First-principles data

AuBr$_{6}$Cs$_{2}$Pd (I4/mmm, #139); r²SCAN+rVV10; reflectance trough wavelength: 410 nm; R at the reflectance dip: 4 %
CsMnScCl6 (P312); r²SCAN+U+rVV10; T$_{CW}$: -0.63 K
Nb$_{5}$Ti (Cmmm, #65); DFT-r2SCAN; Ti 3d PDOS per atom integrated over occupied states: 2.7; titanium 3d band centre (filled states only, Fermi level at zero): -1.22 eV; Nb 4d PDOS per atom integrated over occupied states: 4.3; niobium 4d band centre (filled states only, Fermi level at zero): -1.65 eV
perovskite erbium chromite; r²SCAN+U; total magnetic moment μ$_{tot}$ excluding 4f electrons: 0.00 μB per formula unit
CaLa$_{3}$Mg (C2/m, #12); DFT-r2SCAN; calculated band gap: 0.00 eV
alpha-sodium monouranate; DFT-HSE06; calculated smallest direct gap: 3.87 eV; calculated band-gap energy (incl. SOC): 3.53 eV; calculated direct band gap with SOC: 3.56 eV
CIn$_{2}$NZr$_{4}$ (P$\bar{3}$m1, #164); DFT-r2SCAN; average volume per atom: 18.0 Å³/atom
CrMoO$_{3}$ (R$\bar{3}$, #148); r²SCAN+U; conduction-band effective mass: 4.20 m₀
IrO$_{5}$RbSr$_{2}$ (Immm, #71); DFT-r2SCAN; spacing between the uppermost valence band and the next one of like spin: 0.00 eV
Fe$_{5}$Ni$_{4}$ (I4/mmm, #139); DFT-r2SCAN; average Bader charge of Fe: 0.26 e; average Bader charge of Ni: -0.32 e
GeMn$_{3}$O$_{6}$ (R3, #146); DFT-HSE06; calculated smallest direct gap: 2.25 eV
KSi (potassium silicide) (P$\bar{4}$3n, #218); DFT-HSE06; calculated band gap: 1.82 eV
Ag$_{4}$Cu$_{3}$F$_{10}$ (Immm, #71); r²SCAN+U; nearest-neighbour bond length d(Cu–F): 1.88 Å; nearest-neighbour bond length d(Ag–F): 2.26 Å
Co$_{3}$RuZr$_{2}$ (P6$_{3}$/mmc, #194); DFT-r2SCAN; G: 40.7 GPa; E-modulus: 113 GPa; Poisson's ratio ν: 0.39; mass per unit volume: 8.72 g/cm³; bulk modulus of elasticity: 167 GPa; universal anisotropy factor A$_{U}$: 0.20
AcRb$_{2}$S$_{4}$Y (P2/m, #10); r²SCAN+rVV10; effective electron mass in the b direction: 0.55 m₀; effective mass m$_{n}$* for electrons 6° away from the a axis: 0.60 m₀; electron effective mass at 6° from the normal to the ab plane: 0.75 m₀
Au$_{2}$Pt$_{3}$ (R$\bar{3}$m, #166); DFT-r2SCAN; N_5d(E$_{F}$) of Pt in states/(eV·Pt atom): 1.42; N_5d(E$_{F}$) of Au in states/(eV·Au atom): 0.24